Pb5Se2Te3 (space group R-3m), (11-20) surface, 8.9 Å film | LDA | electron affinity: 4.1 eV
Pb2Sn2SeTe3 (space group C2/m), (010) surface, 4.4 Å film | GGA-PBEsol | electron affinity: 3.7 eV
Ba2CaIn2Sb4 (space group C2/m), (010) surface, 5.1 Å film | r²SCAN | electron affinity: 3.4 eV
YInSe2 (space group R3m), (11-20) surface, 6.1 Å film | HISS | electron affinity: 2.7 eV
LaSF (space group P-6m2), (11-20) surface, 16.4 Å film | HSE12s | electron affinity: 3.0 eV
TlAsS2 (space group P-1), isolated sheet, 1 layer | rev-vdW-DF2 | electron affinity: 3.8 eV
Cd2Hg2STe3 (space group R3m), (11-20) surface, 11.2 Å film | r²SCAN | electron affinity: 4.5 eV
AgVF6 (space group C2/m), (100) surface, 3.9 Å film | r²SCAN | electron affinity: 6.6 eV
In2ZrI6 (space group R-3), isolated sheet, 3 layers | LDA | electron affinity: 4.3 eV
CrSeBr (space group Pmmn), isolated sheet, 2 layers | HSE06 | electron affinity: 5.5 eV
In2SeS, isolated sheet | EV93 | electron affinity: 3.8 eV
BaNCOI (space group Pnma), (001) surface, 11.8 Å film | r²SCAN | electron affinity: 1.3 eV
LaZrSbO6 (space group P312), (11-20) surface, 5.4 Å film | HSE06 | electron affinity: 3.2 eV
Mg5S4Se (space group I4/mmm), (100) surface, 5.6 Å film | r²SCAN | electron affinity: 3.7 eV
Fr3FeF6 (space group Fm-3m), (110) surface, 6.8 Å film | GGA-PBEsol | electron affinity: 3.1 eV
Zn5Se2Te3 (space group Imm2), (100) surface, 4.2 Å film | r²SCAN | electron affinity: 2.9 eV
BeZnS2 (space group Pna21), (100) surface, 9.3 Å film | SCAN+rVV10 | electron affinity: 2.9 eV
ZrSnPtS6 (space group Cm), isolated sheet, 1 layer | r2SCAN+rVV10 | electron affinity: 5.2 eV
Ba2Cu2O3, (100) film, about 13 Å thick (on the ordered crystal's own axes), with Sr for the outermost Ba | rev-vdW-DF2 | electron affinity: 2.5 eV
BiInSe3 (space group Pnma), (100) surface, 4.9 Å film | r²SCAN | electron affinity: 4.7 eV
hexagonal LaH3O3 (space group P63/m), (0001) surface, 3.8 Å film | HSE06 | electron affinity: 1.1 eV
AgCu2PSe4 (space group I-42m), (100) surface, 11.4 Å film | LDA | electron affinity: 4.5 eV
K2TlVSe4 (space group I-42m), (001) surface, 7.6 Å film | r²SCAN | electron affinity: 4.0 eV
KGaSe2 (space group C2/c), (001) surface, 16.1 Å film | optB88-vdW | electron affinity: 2.7 eV